Crystal & Space group & System & Functional & Remark & Result \\
\hline
gaseous Ir(O2CH) & - & name: (formato)iridium & binary-encounter-Bethe (BEB) theory on Hartree-Fock orbitals with an ωB97M-V threshold & not checked against measurements; Hartree-Fock's electronic state may differ from DFT's; a ground state's spin is unsure & Maxwellian electron-impact ionization rate coefficient at T$_{e}$ = 2 eV 3.4e-16 m³/s; Maxwellian electron-impact ionization rate coefficient at T$_{e}$ = 3 eV 2.5e-15 m³/s; Maxwellian electron-impact ionization rate coefficient at T$_{e}$ = 5 eV 1.5e-14 m³/s; Maxwellian electron-impact ionization rate coefficient at T$_{e}$ = 10 eV 7.5e-14 m³/s \\
clean TiN(100) surface & - & reaction Mo(MeCp)(CO)2(NO) → O* + C8H7MoNO2* (Mo(MeCp)(CO)2(NO) = dicarbonyl(methylcyclopentadienyl)(nitrosyl)molybdenum) at a full inhibitor layer of butanethiol (bound by BuSH → C4H9S* + ½ H2; 5.6 per nm²), 1.78 nm² supercell, gas pressure 10 Pa & transition-state theory on optB88-vdW//r²SCAN+rVV10 & not checked against measurements; a structure isn't fully relaxed; from a constrained structure, not a true saddle; the final products' energy is unknown; the inhibitors move aside, over an unknown barrier; the reference layer relaxed to a lower form; the top may be a constrained point on the way into the layer; with estimated vibrations & log10(r$_{net}$ / s⁻¹) per site at 150 °C, competing reactions neglected -69.0; log10(r$_{net}$ / s⁻¹) per site at 250 °C, competing reactions neglected -56.5; log10(r$_{net}$ / s⁻¹) per site at 350 °C, competing reactions neglected -48.0 \\
anatase titania & #141 & interstitial Ru atom (Ru$_{i}$) & DD-RSH-CAM & a lower state may be missing; less sure for a partly filled d or f shell; an unsure finite-size correction; the guest may have taken a host atom's site; this method missed its lab check & charge-state transition level (+6/+5) referenced to the VBM 0.95 eV; charge-state transition level (+6/+5) under the CBM 3.71 eV \\
clean GaN(0001)-2×2 with Ga adatoms & - & band of the symmetric stretch of H bonded to two Ga (mixed with the antisymmetric stretch of H bonded to two Ga; one mode per cell) at the reacting site after the step H2(g) → H* + H* (at an adatom and the nearest rest atom (bare Ga and bare Ga)), simulation cell of 1.0 nm² & rev-vdW-DF2 & not checked against measurements; the product may have lower forms & surface-normal component of the infrared intensity per cell 1.1 km/mol \\
bare W(110) surface & - & Mo atom (bonded to 6 F) of intact adsorbed MoF6, surface coverage 0.88 nm⁻² & r²SCAN on r²SCAN+rVV10 geometries & partly dissociated, with a bond stretched by over 18%; at best metastable, as a reacted form is lower & initial-state Bader charge of Mo (no core hole) 2.20 e; Q$_{Bader}$ of Mo (final state, incl. core-hole charge) 1.89 e; spin magnetic moment localised on the molybdenum site in the ground state (GS) 1.02 Bohr magnetons; site-resolved Mo spin moment after core-hole creation 1.64 Bohr magnetons; ΔN$_{Bader}$ of the adsorbate (core-hole state minus ground state, overestimates charge transfer) 1.12 \\
gaseous N,N-dimethylpropylamine (NMe2Pr) & - & N atom (bonded to 3 C), free molecule & r²SCAN ΔSCF on r²SCAN+rVV10 geometries & - & N 1s core ionization energy (vacuum-level reference, calibrated using one measured peak) 404.51 eV; nitrogen 1s core-electron binding energy shift (ΔCEBE) from N bonded to 3 H in gaseous NH$_{3}$ -1.01 eV; initial-state contribution to the N 1s core-level shift relative to N bonded to 3 H in gas-phase NH$_{3}$ 0.39 eV; electronic relaxation part of the nitrogen 1s XPS shift, referenced to N attached to 3 H in NH$_{3}$ vapour -1.40 eV \\
free pair of neutral chromium and barium atoms & - & lowest-energy electronic solution found, classical scattering integral over the repulsive part of the pair potential, energy as E$_{CM}$ & scalar-relativistic MP2 & not checked against measurements; less sure, as one determinant describes the pair poorly; far from CCSD(T), as second order isn't enough & σ$_{MT}$(E = 100 eV) 4.42 Å²; σ$_{MT}$(E = 300 eV) 2.78 Å²; σ$_{MT}$(E = 1000 eV) 1.50 Å²; σ$_{MT}$(E = 3000 eV) 0.785 Å² \\
β-ZrF$_{4}$(100) surface & - & reaction ZrH4* → Zr vacancy + ZrH4(g) at a top Zr atom (originally bonded to 6 F), cell area 1.54 nm² & r²SCAN+rVV10 & not checked against measurements & desorption energy of the etching product 4.12 eV \\
methylated amorphous SiO2 (a model of SiOCH), with 2.8 Si-CH3 and 1.4 OH per nm² & - & reaction O-H* + AlMe3 → O-AlMe2* + CH4 (AlMe3 = trimethylaluminium), 1.45 nm² cell & optB88-vdW//r²SCAN+rVV10 & not checked against measurements; one patch of a glass that a learned potential made; the slab may have a lower form & energy of the adsorbed products relative to the separated reactants -2.40 eV; ΔE, separated reactants → separated products -2.23 eV; gaseous product desorption energy 0.18 eV \\
vacant O site in amorphous In–Ga oxide (In:Ga = 1:2) & - & 180-atom supercell, sample 2 & HSE06 (relaxed in HSE06) + transition-state theory with r²SCAN prefactors & a learned potential made the glass; not checked against measurements; corrected for the glass's own relaxation & log₁₀(D / cm² s⁻¹) in charge state +2 at 100 °C -22.7; log₁₀(D / cm² s⁻¹) in charge state +2 at 200 °C -18.1; log₁₀(D / cm² s⁻¹) in charge state +2 at 300 °C -15.2; log₁₀(D / cm² s⁻¹) in charge state +2 at 400 °C -13.1 \\
Cl substituting for Al at the Σ9 (221)[1-10] symmetric tilt grain boundary in CsCl-type NiAl & - & one solute atom per 0.74 nm² & r2SCAN & not checked against measurements & solute segregation energy to the energetically preferred site from a substitutional site in bulk NiAl (negative if bound) -1.73 eV \\
hydroxylated m-HfO$_{2}$($\bar{1}$11) (2.3 terminal OH/nm², 2.3 bridging OH/nm²) & - & HfCl4 adsorbed, 1.31 nm² supercell, gas pressure 10 Pa & transition-state theory on ωB97M-V//r²SCAN+rVV10 & not checked against measurements & log10 of the equilibrium fractional coverage by the intact molecule at 250 °C, ignoring reactions 0.0 \\
homogeneous gas reaction in which InCl$_{3}$ and SiH$_{2}$Cl$_{2}$ swap ligands to yield InHCl$_{2}$ and SiHCl$_{3}$ & - & - & ωB97M-V//ωB97X-D3(BJ) & - & transmission coefficient κ (Eckart tunneling, highest TS, 100 °C) 1; transmission coefficient κ (Eckart tunneling, highest TS, 200 °C) 1; transmission coefficient κ (Eckart tunneling, highest TS, 300 °C) 1; transmission coefficient κ (Eckart tunneling, highest TS, 400 °C) 1 \\
reaction Mo(N(CH3)2)2* → Mo(CH3NCH2)(N(CH3)2)* + H* on Si-terminated hexagonal MoSi2(10-11) & - & - & RPBE//rev-vdW-DF2 & this method puts whole depositions too far uphill & reaction energy with each species adsorbed separately -0.12 eV \\
pristine Co(0001) & - & reaction Ru(EtCp)(NC4H4) → C11H12NRu* + H* (by C-H scission; Ru(EtCp)(NC4H4) = (ethylcyclopentadienyl)(pyrrolyl)ruthenium), supercell area of 0.84 nm² & r²SCAN+rVV10 & crowded by its periodic images & C–H separation at the saddle point for the bond that breaks 1.69 Å; lower bound on the imaginary frequency along the reaction coordinate at the transition state 982 cm^-1 \\
amorphous Ga-Zn oxide (Ga:Zn = 2:1) & - & O atom (bonded to 2 Ga and 1 Zn; 3.43 Å from the defect) at an O vacancy holding one H (charge -1; as H on metal; the missing O was bonded to 3 Ga; nearest metals Ga at 1.9 Å, Ga at 1.9 Å, Ga at 2.3 Å, Zn at 3.2 Å and Ga at 3.3 Å) & r2SCAN & such values missed their lab check; a learned potential made the glass; metals trap two of the electrons, and in HSE06 such forms are almost never as stable as charge +1 & nuclear quadrupole coupling constant C_Q of ¹⁷O 6.10 MHz; η$_{Q}$ 0.27 \\
amorphous InGaZnO4 & - & O atom (bonded to 3 In and 1 Zn; 3.39 Å from the defect) at interstitial H (charge -1; as H on metal; nearest metals Zn at 1.7 Å, In at 1.8 Å, Ga at 2.9 Å, Zn at 3.0 Å and In at 3.2 Å) & HSE06 on r²SCAN geometries & such values missed their lab check; a learned potential made the glass; usually not the lowest form at this charge; includes a lasting rearrangement of the glass; the sign means little, as η is near 1 & nuclear quadrupole coupling constant C_Q of ¹⁷O -1.82 MHz \\
wurtzite Zn0.67Mg0.33O with In on 8.33% of the cation sites and compensating vacancies on 4.17% of the cation sites & - & stress-free, one quasi-random Zn26Mg16In4O48 cell & HSE06 & not checked against measurements & k$_{t}$^2 32.9 % \\
bare Cu(100) & - & etch step HBr(g) → Br (on 4 Cu) + H (on 2 Cu) (HBr breaking its H-Br bond), 1.01 nm² cell & r²SCAN+rVV10 & not checked against measurements & reaction energy relative to the separated reactants -2.15 eV \\
non-crystalline Ga-Zn oxide of metal composition Ga:Zn = 5:1 & - & Ga atom (bonded to 5 O; 3.43 Å from the defect) at an O vacancy holding one H (charge +1; as H on metal; the missing O was bonded to 3 Ga; nearest metals Ga at 1.8 Å, Ga at 2.0 Å, Ga at 2.0 Å, Zn at 3.2 Å and Ga at 3.4 Å) & r2SCAN & such values missed their lab check; a learned potential made the glass; includes a lasting rearrangement of the glass; the sign means little, as η is near 1 & ⁷¹Ga quadrupole coupling constant (C_Q) -20.8 MHz; η$_{Q}$ 0.99 \\
amorphous In-Ga-Zn oxide (In:Ga:Zn = 1:3:6) & - & Zn atom (bonded to 4 O at 1.91 to 2.05 Å) (the higher in coupling of 2 such), defect-free, quenched sample 4 & LAK on r²SCAN geometries & such values missed their lab check; a learned potential made the glass & C_Q(⁶⁷Zn) 34.6 MHz \\
gaseous SiF3Cl & - & name: chlorotrifluorosilane & PBE0-D3(BJ)//ωB97X-D3(BJ) & not checked against measurements & vertical photodetachment energy of the anion 2.75 eV \\
non-crystalline In-Ga oxide of metal composition In:Ga = 3:1 & - & O atom (bonded to 3 In and 1 Ga; 2.77 Å from the defect) at an O vacancy (charge 0; the missing O was bonded to 4 In; nearest metals In at 1.8 Å, In at 2.2 Å, In at 2.3 Å, In at 2.4 Å and Ga at 3.6 Å) & LAK on r²SCAN geometries & such values missed their lab check; a learned potential made the glass & nuclear quadrupole coupling constant C_Q of ¹⁷O -2.91 MHz \\
a 4-atom In cluster on Al(111) & - & unreacted with the surface & PBEsol & the same calculation in r2SCAN+rVV10 missed its lab check; a larger cell may hold a lower, longer shape & energy of the heaped or upright form less the flat-lying form 0.53 eV \\
the reaction Rh(CH2CHCH2)3* → Rh(CH2CHCH2)2* + CH2CHCH2* on Rh(111) precovered with 3.8 NH per nm² & - & 1.57 nm² cell & harmonic transition-state theory on r²SCAN+rVV10//rev-vdW-DF2 & the same calculation in rev-vdW-DF2 missed its lab check on clean surfaces' barriers; any barrier to entering the layer is left out; only an estimate, as no saddle converged; the slab's lower magnetic state isn't used; may be too fast, as any rise to the separated fragments isn't counted & log10 of the unblocked reaction probability per gas-surface encounter at 300 °C (no blocking by the layer) 0.0 \\
O atom occupying a grain-boundary interstice in hcp Ru, asymmetric 64° boundary, (8 $\bar{9}$ 1 12)/(3 2 $\bar{5}$ $\bar{1}$8) & - & site ranked 151 of 159 by stability with a machine-learned interatomic potential (1 = most stable), 0.8 solute atoms/nm² & RPBE & not checked against measurements & segregation energy relative to the most stable bulk Ru site (negative = bound) 0.35 eV \\
wurtzite aluminium nitride & #186 & Zn on the Al site (Zn$_{Al}$) & r2SCAN & - & minimum Zn–N interatomic distance in charge state 0 1.97 Å; magnitude of the Zn displacement from its lattice site for defect charge 0 0.06 Å \\
diamond cubic elemental silicon & - & defect pair of substitutional Se and substitutional As (Se$_{Si}$–As$_{Si}$), net magnetization 0 μB (q = +1), 1 μB (q = 0) & HISS & such values missed their lab check & vertical optical emission energy, conduction band to defect, charge +1 before capture 0.09 eV; vertical optical ionization energy, electron to the conduction band, initial charge state 0 0.16 eV; vertical transition energy for radiative hole capture, initial charge state 0 1.26 eV; vertical optical ionization energy, hole to the valence band, initial charge state +1 1.32 eV \\
monoclinic gallia & - & interstitial N atom (N$_{i}$) & G0W0@r²SCAN + r²SCAN relaxation energies & a lower state may be missing; an unsure finite-size correction; a charge may not be stable; the host's gap may be too narrow; not converged with the cell's size; not checked against measurements & charge-state transition level (+3/+2) referenced to the VBM 1.67 eV \\
SiMe3Cl adsorbed on hydroxylated wurtzite ZnO(0001), with 5.6 bridging OH per nm² & - & 0.92 intact molecules per nm² & ωB97M-V//r²SCAN+rVV10 & not checked against measurements; the slab has an unscreened polarization field; at best metastable, as a reacted form is lower in r2SCAN+rVV10 & E$_{ads}$ (negative for stable adsorption) -0.65 eV \\
amorphous In-Ga-Zn oxide (In:Ga:Zn = 5:1:6) & - & O atom (of a hydroxyl; neighbours Zn at 2.09 Å (which has 4 O), In at 2.32 Å (6 O), In at 2.39 Å (5 O); H at 0.968 Å; 0.97 Å from the defect) at interstitial H (charge +1; as a hydroxyl; nearest metals Zn at 2.6 Å, In at 2.7 Å, In at 2.7 Å, In at 2.9 Å and Zn at 2.9 Å), 1 eV broadening, energy scale calibrated to ZnO's measured peak & r²SCAN with a full core hole & not checked against measurements; a learned potential made the glass & O K-edge σ$_{abs}$ at peak 1 of 3 1.34 Mb; O K-edge absorption cross section at the 2nd of 3 peaks 0.79 Mb; peak absorption cross section σ$_{peak}$ at the oxygen K edge (3rd peak out of 3) 0.74 Mb \\
the gas-phase dissociative ionization e⁻ + CCl3I → CCl3 + I⁺ + 2 e⁻ & - & - & CCSD(T)//ωB97X-D3(BJ) & - & thermochemical reaction threshold ΔE(0 K) 11.89 eV \\